Computed values

When a single Mo adatom on Cu(111) with Sb in a quarter of its top layer is calculated with r2SCAN+rVV10 (remark: this method missed its lab check on metal adatoms; functionals disagree on its spin; the added element's arrangement is assumed), the energy change on adsorbing an isolated atom on the surface (negative if bound) is -2.379 eV.